formula	system	theory	shortest nonbonded distance from adsorbate H to surface O [Å]	largest change in H-H bond length on adsorption [Å]
H2 adsorbed on bare α-quartz SiO2(0001) with siloxane-bridge termination	molecularly adsorbed at 0.70 per nm²	r²SCAN+rVV10	2.92	0.002